DFT results

Compound, Symmetry, System, Theory, Remark, ΔEf [eV]
Ga4AlPAs4, P1, "neutral Ga vacancy (site 3 of 4), 30-atom cell, from the pure elements", PW91, doubtful: it includes the strain energy of another functional's geometry, 3.12
Pt8Ge3Si5, "Pm, #6", "neutral Ge vacancy (next to 2 Ge and 6 Pt), 32-atom cell, μi = μi(pure element)", MS2, doubtful: it includes the strain energy of another functional's geometry, 0.98
4H-Ge, -, "neutral monovacancy (site 1 of 2), biaxially strained by -3% in the (0001) plane, supercell of 32 atoms, pure-element chemical potentials", GGA-PBE, doubtful, 1.64
TiZrPTe2, -, "neutral Te vacancy (next to 1 Ti and 2 Zr) in a sheet, 20-atom cell, μi = μi(pure element)", GGA-PBE, -, 1.90
MnPd2Li, "Fm-3m, #225", "neutral Pd vacancy, 32-atom cell, μi = μi(pure element)", r²SCAN, doubtful: it includes the strain energy of another functional's geometry, 1.61
SnGe9, "Cm, #8", "neutral Ge vacancy (site 3 of 9), in the tin-rich limit, using a cell of 30 atoms", DFT-LDA, doubtful: it includes the strain energy of another functional's geometry, 1.63
In2Ga2AsSb3, "P1, #1", "neutral In on the Ga site (next to 1 As and 3 Sb), 32-atom cell, μi = μi(pure element)", r²SCAN, -, 0.02
ZrPtSi, "Pnma, #62", "neutral Si on the Pt site, 24-atom cell, μi = μi(pure element)", GGA-PBE, -, 2.15
NbWTe4, "P-6m2, #187", "neutral Te vacancy (next to 3 Nb), 24-atom cell, μi = μi(pure element)", GGA-PBEsol, doubtful: it includes the strain energy of another functional's geometry, 2.02
WMoSe4, "P-6m2, #187", "neutral W vacancy, 24-atom cell, μi = μi(pure element)", MACE-MPA-0 (machine-learned potential), doubtful: it includes the strain energy of another functional's geometry, 3.03
Hf2ZrCN2, "P-3m1, #164", "neutral Zr on the Hf site, 24-atom cell, μi = μi(pure element)", GGA-PBEsol, -, 0.15
2H-SiC, "P6_3mc, #186", "neutral Si on the C site, C-rich chemical potentials, 36 atoms per supercell, biaxial ε∥ = -0.75% in (0001)", MACE-MPA-0 (machine-learned potential), -, 5.39
3R-AgGaO2, -, "neutral Ga vacancy, 28-atom cell, μi = μi(pure element)", MACE-MPA-0 (machine-learned potential), -, 7.47
Pt3Cd, "Pm-3m, #221", "neutral Pt vacancy, in the platinum-rich limit, using a cell of 32 atoms", GGA-PBEsol, -, 1.26
Mg3Zn5O8, "Cm, #8", "neutral Mg on the Zn site (site 2 of 4), 32-atom cell, μi = μi(pure element)", GGA-PBE, -, -2.40
SnGeSSe, R3m, "neutral Ge vacancy, 28-atom cell, from the pure elements", PET-MAD-S 1.6 (machine-learned potential), doubtful: it relaxed to a cell whose proportions differ from the given one's by over 8%, 0.28